First-principles data

HSE06 run on K2ThS3 (space group C2/m) finished: theoretical least direct gap = 3.96 eV